First-principles data

Calculations on AgFeSe$_{2}$O$_{8}$ in C2/m with r2SCAN+U yield a m* of holes at 11° from the c-axis of 5.1 m0, a b-axis hole mass m$_{h}$,b of 8.5 m0 and a hole effective mass m$_{h}$* at 11° from the (100) normal of 13 m0.

With r2SCAN, we obtain for Co2NiZnC in P4/mmm a mean net atomic charge of Co from Bader analysis of 0.35 e, a mean net atomic charge of Ni from Bader analysis of 0.18 e, a mean net atomic charge of Zn from Bader analysis of 0.30 e and a mean net atomic charge of C from Bader analysis of -1.17 e.

With r2SCAN+rVV10, we obtain for GeS in P6$_{3}$mc an electric field gradient V$_{zz}$ at Ge of -9.45 ×10²¹ V/m², a Ge quadrupolar asymmetry parameter η$_{Q}$ of 0.00, a magnitude of e²qQ/h at the Ge site of 44.8 MHz, a frequency of the uppermost Ge NQR line of 7.46 MHz, an electric field gradient V$_{zz}$ at S of -3.51 ×10²¹ V/m² and a S quadrupolar asymmetry parameter η$_{Q}$ of 0.00.

With HSE06, we obtain for Rb2CuMnS4 in Fddd a calculated smallest valence-to-conduction band separation at the same k-point of 0.83 eV.

With HSE06, we obtain for Rb2PaI5F in I4mm a calculated electronic band gap of 3.1 eV.

With r2SCAN, we obtain for CuNi$_{3}$C in Pm$\bar{3}$m a nickel site moment of 0.26 μB and a carbon site moment of 0.05 μB.

Calculations on NiCu in Cmmm with r2SCAN yield an average Bader volume per Ni atom of 11.1 Å^3 and an average Bader volume per Cu atom of 10.8 Å^3.

Calculations on Pt$_{5}$RhB$_{3}$ in C2/m with r2SCAN yield a cell volume per atom of 13 A^3/atom.

Calculations on AuPd$_{3}$Y$_{2}$Si$_{4}$ in P$\bar{4}$m2 with r2SCAN yield a 450 nm reflectance of 41 %, a 550 nm reflectance of 46 %, a 633 nm reflectance of 54 % and a 650 nm reflectance of 55 %.

With r2SCAN+U, we obtain for Pu$_{2}$HCl$_{8}$ in P$\bar{1}$ a formation energy relative to the convex hull of 26 meV atom⁻¹ and a mass density of 4.25 g/cc.

Calculations on Mn$_{3}$ScC$_{2}$ in Amm2 with r2SCAN yield an electronic DOS at the Fermi energy of 0.53 per eV per atom.

With r2SCAN, we obtain for Al$_{4}$Ag$_{2}$Sr$_{3}$ in C2/m a ρλ along the worst axis of 43.3 ×10⁻¹⁶ Ω m².

Calculations on BaAu2Sn2 in P4/nmm with r2SCAN yield a Ba 5p orbital occupancy per atom of 6.0, a centre of gravity of the occupied Ba 5p states with respect to the Fermi energy of -13.69 eV, an Au 5d orbital occupancy per atom of 9.7, a centre of gravity of the occupied Au 5d states with respect to the Fermi energy of -4.82 eV, a Sn 5s orbital occupancy per atom of 1.7 and a centre of gravity of the occupied Sn 5s states with respect to the Fermi energy of -7.24 eV.

With r2SCAN+rVV10, we obtain for Si$_{2}$O$_{5}$H$_{2}$ in C2 a m$_{h}$* along c of 4.6 m0 and a b-axis hole mass m$_{h}$,b of 9.3 m0.

Calculations on tetragonal VLaO$_{4}$ in I4$_{1}$/amd with r2SCAN shifted to the HSE06 gap yield a direct-transition absorption onset at α = 1 × 10⁴ cm⁻¹ of 4.86 eV, a calculated absorption edge offset above E$_{g}$ of 0.28 eV, a direct-transition absorption onset at α = 10 × 10⁴ cm⁻¹ of 5.21 eV, a 589 nm absorption coefficient due to k-conserving transitions of 0.00 per μm and a η$_{max}$ of an ideal 0.5 μm thick solar cell (direct transitions only) of 0.0 %.

Calculations on RaLiBS$_{3}$ in P2$_{1}$/c with r2SCAN yield a minimum boron–sulfur bond distance d$_{min}$ of 1.81 Å, a minimum lithium–sulfur bond distance d$_{min}$ of 2.44 Å and a minimum radium–sulfur bond distance d$_{min}$ of 3.25 Å.

With r2SCAN+U, we obtain for Mo$_{4}$FeSr$_{5}$O$_{15}$ in P1 a Pugh's ratio B/G of 1.95, a longitudinal wave velocity of 6.97 km/s, a transverse elastic wave velocity v$_{t}$ of 3.84 km/s, a v$_{m}$ of 4.28 km/s, a θ$_{D}$ of 547 K and an amorphous limit of the lattice thermal conductivity of 1.5 W/mK.

Calculations on Zn8Si in I4/mmm with r2SCAN yield a C$_{abs}$/V of a small sphere in water (400–700 nm) of 6.4 μm²/μm³ and a C$_{abs}$/V of a small sphere in water (700–1350 nm) of 0.61 μm²/μm³.

With r2SCAN, we obtain for In$_{2}$CuIr in Amm2 a ΔH$_{f}$ of -0.1 eV atom⁻¹.

With r2SCAN, we obtain for Fr2RbYF6 in Fm-3m a Rb 4p orbital occupancy per atom of 6.0, a band center ε_4p − E$_{VBM}$ of occupied Rb states of -6.28 eV, an Y 4d orbital occupancy per atom of 1.0, a band center ε_4d − E$_{VBM}$ of occupied Y states of -1.13 eV, a F 2p orbital occupancy per atom of 5.7 and a band center ε_2p − E$_{VBM}$ of occupied F states of -0.49 eV.

Calculations on Rh$_{9}$RuFe$_{2}$ in P4/mmm with r2SCAN yield a cell volume per atom of 14 A^3/atom.

With r2SCAN, we obtain for Zn$_{3}$Cu$_{2}$ in P$\bar{3}$m1 a bandwidth of hyperbolic dispersion of 0.00 eV and a mean imaginary dielectric constant ε₂ due to interband transitions at wavelengths of 800 to 2500 nm of 16.

With r2SCAN, we obtain for RaOHBr in Pnma a ΔH$_{f}$ of -2.1 eV atom⁻¹.

Calculations on NpLi$_{2}$GeSe$_{4}$ in P2/m with r2SCAN yield a ΔH$_{f}$ of -1.2 eV atom⁻¹.

Calculations on BaSiF in R$\bar{3}$m with r2SCAN yield a CBM effective mass of 0.35 m0.

Calculations on Cs2Bi2PaS6 in C2/m with r2SCAN+rVV10 yield a volume magnetization μ$_{0M}$ of 0.033 T.

With r2SCAN, we obtain for ZnPd$_{2}$Y$_{5}$ in I4/mcm an average spin moment m$_{s}$ per Zn site including the moments it induces of 0.08 μB.

Calculations on GaAg$_{2}$BO$_{4}$ in I$\bar{4}$ with r2SCAN yield an electric field gradient V$_{zz}$ at Ga of -0.127 ×10²¹ V/m², a Ga quadrupolar asymmetry parameter η$_{Q}$ of 0.00, a magnitude of e²qQ/h at the Ga site of 0.527 MHz, a frequency of the uppermost Ga NQR line of 0.264 MHz, an electric field gradient V$_{zz}$ at B of 0.008 ×10²¹ V/m² and a B quadrupolar asymmetry parameter η$_{Q}$ of 0.00.

Calculations on CoUAs$_{2}$ in P4/nmm with r2SCAN yield a reflection dip wavelength λ$_{dip}$ of 530 nm and a reflectance R(λ$_{dip}$) of 47 %.

Calculations on BeTlCsBr$_{4}$ in P2$_{1}$/m with r2SCAN+rVV10 yield a calculated electronic band gap of 4.0 eV.

Calculations on C$_{12}$H$_{11}$FeNO$_{5}$S in P$\bar{1}$ with r2SCAN+rVV10 yield a cell volume per atom of 10 A^3/atom.

Calculations on Zr$_{5}$B$_{2}$Te in I4/mcm with r2SCAN yield an average Bader volume per Zr atom of 16.6 Å^3, an average Bader volume per B atom of 15.4 Å^3 and an average Bader volume per Te atom of 30.3 Å^3.